First-principles data

## NbWS₄ (niobium tungsten sulfide) (space group P1), neutral Vac_W center, 36-atom cell
rVV10 results
N(E) within ~0.4 eV of E_F: 0.557 states/eV per atom

## Ti₂CrTa₃C₆ (titanium chromium tantalum carbide) (space group C2/m)
DFT-HSE06 results
N(E) within ~0.4 eV of E_F: 0.195 states/eV per atom
spin polarisation of the electronic states near the Fermi level: -7.07 %
maximum site-projected spin moment: 2.403 Bohr magnetons

## La-Au-In compound LaAu₃In₄ (space group P4/mmm), Pt_Au center (5-fold site), 1 in 12
HSEsol results
N(E) within ~0.4 eV of E_F: 0.356 states/eV per atom

## In₄N₂PSb (space group Amm2), Ru_Sb center, 1 in 4
vdW-DF2 results
N(E) within ~0.4 eV of E_F: 0.214 states/eV per atom

## Zr-Cu-In-Ga compound Zr₁₀Cu₄InGa (space group Cmmm)
DFT-PBEsol results
N(E) within ~0.4 eV of E_F: 0.857 states/eV per atom
excess enthalpy over a mechanical mixture of I4/mmm Zr₅Cu₂In and I4/mmm Zr₅Cu₂Ga: 4.317 meV atom⁻¹

## Ni₆SiGe (space group Fm3̄m)
AM05 results
N(E) within ~0.4 eV of E_F: 0.655 states/eV per atom

## Co-Ni compound Co₅Ni (space group P6̄2m), neutral Vac_Co center (next to 10 Co and 2 Ni), 36-atom cell
DFT-r2SCAN results
N(E) within ~0.4 eV of E_F: 0.815 states/eV per atom
spin polarisation of the electronic states near the Fermi level: -66.83 %
total spin moment per cell: 53.78 Bohr magnetons
maximum site-projected spin moment: 1.836 Bohr magnetons

## LaRhAl5 (space group P4/mmm), neutral La vacancy, 28-atom cell
HSE12s results
N(E) within ~0.4 eV of E_F: 0.301 states/eV per atom

## VS₂ (vanadium disulfide) (space group P6₃mc)
r2SCAN+rVV10 results
N(E) within ~0.4 eV of E_F: 0.599 states/eV per atom

## Ba₃Ir₄Ge₄ (barium iridium germanide) (space group I4̄2m), Co_Ir center, 1 in 12
DFT (LDA) results
N(E) within ~0.4 eV of E_F: 0.554 states/eV per atom

## NbTa₄CN₄ (space group P3m1)
MS-B86bl results
N(E) within ~0.4 eV of E_F: 0.310 states/eV per atom

## Hf2FeSi2 (space group C2/m), Al substituting for Si (next to 1 Fe, 7 Hf and 1 Si), 1 in 12
rev-vdW-DF2 results
N(E) within ~0.4 eV of E_F: 0.571 states/eV per atom

## Ti-V-Mo-Co compound TiVMoCo (space group F4̄3m)
DFT-r2SCAN results
N(E) within ~0.4 eV of E_F: 0.725 states/eV per atom

## Pd₃Se₈ (palladium selenide) (space group R3̄), neutral Oᵢ center, 44-atom cell
MS1 results
N(E) within ~0.4 eV of E_F: 0.515 states/eV per atom

## Pd-Au-In compound PdAu₄In₂ (space group Cmmm), Cd_In center, 1 in 8
DFT-PBEsol results
N(E) within ~0.4 eV of E_F: 0.354 states/eV per atom

## Ti-Ta-Ni-Al compound TiTaNiAl₅ (space group P4/mmm), Cd_Al center (next to 8 Al and 4 Ta), 1 in 20
DFT-r2SCAN results
N(E) within ~0.4 eV of E_F: 0.677 states/eV per atom
spin polarisation of the electronic states near the Fermi level: 2.39 %
maximum site-projected spin moment: 0.743 Bohr magnetons